Calculated properties

Formula, Symmetry, Method, Density [g/cm³]
Ta2WTe4Se2, "P3m1, trigonal", r2SCAN+rVV10, 8.67
(NH4)2B12H12, "Fm-3, cubic", r2SCAN+rVV10, 0.95